Calculations on the intrinsic stacking fault (ISF) on (111) in Pd (Fm-3m, #225) (2% biaxial compressive strain in the plane) with r2SCAN meta-GGA (remark: not checked against measurements) yield a fault energy per unit area of 135 mJ/m².
Calculations on the intrinsic stacking fault on (111) in BAs (F-43m) (under 2% tensile biaxial strain in the plane) with HSE06 on r2SCAN geometries (remark: not checked against measurements) yield a fault energy per unit area of 95.9 mJ/m².
Calculations on the intrinsic stacking fault (ISF) on (111) in GaSb (F-43m, #216) (at a hole carrier density nh of 10×10^20 cm^-3) with LDA on r2SCAN geometries (remark: not checked against measurements) yield a fault energy per unit area of 44.9 mJ/m².
With LDA on r2SCAN geometries, we obtain for the SSSF (3,1) on (0001) in CSi (P63mc, #186) (4H crystal, layers counted towards the silicon face in Zhdanov notation, mobile electrons at 10×10²⁰ e⁻/cm³) (remark: not checked against measurements) a fault energy per unit area of -34.0 mJ/m².
With r2SCAN meta-GGA, we obtain for the coherent twin boundary on (10-11) in Ru (P63/mmc) (remark: not checked against measurements) a fault energy per unit area of 589 mJ/m².
With RPBE on r2SCAN geometries, we obtain for the superlattice intrinsic stacking fault (SISF) on (111) in AuCu3 (Pm-3m, #221) (fault vector 1/3[-1-12], 3% compressive strain normal to the plane, including work against the constant stress) (remark: the same calculation in r2SCAN missed its lab check) a fault energy per unit area of 66.5 mJ/m².
Calculations on the intrinsic stacking fault (ISF) on (111) in CdTe (F-43m, #216) (2% biaxial compressive strain in the plane) with PBEsol on r2SCAN geometries (remark: not checked against measurements) yield a fault energy per unit area of 9.0 mJ/m².
Calculations on the I1 stacking fault on (0001) in BeO (P63mc) (under 2% tensile biaxial strain in the plane) with HSE06 on r2SCAN geometries (remark: not checked against measurements) yield a fault energy per unit area of 56.0 mJ/m².
With r2SCAN meta-GGA, we obtain for the intrinsic (111) stacking fault in a random A1-type Cu0.917Pd0.083 solid solution (local composition same as the bulk alloy (unsegregated)) (remark: this method missed its lab check) a SFE of 62.4 mJ/m².
Calculations on the coherent twin boundary on (111) in InP (F-43m) (a rotation twin, with 10×10²⁰ free electrons per cm³) with LDA on r2SCAN geometries (remark: not checked against measurements) yield a fault energy per unit area of 9.2 mJ/m².
Calculations on the APB on (112) in GaN (F-43m, #216) (translation state displaced in-plane from the ideal structure, arithmetic mean of two crystallographically distinct boundaries) with PBEsol on r2SCAN geometries (remark: not checked against measurements; the two boundaries charge each other, so it depends on their spacing) yield a fault energy per unit area of 3606 mJ/m².
Calculations on the hexagonal stacking inclusion, four layers thick, on (111) in AsIn (F-43m, #216) (both interfaces combined) with r2SCAN meta-GGA (remark: not checked against measurements) yield a fault energy per unit area of 59.7 mJ/m² and an unrelaxed fault energy of 60.6 mJ/m².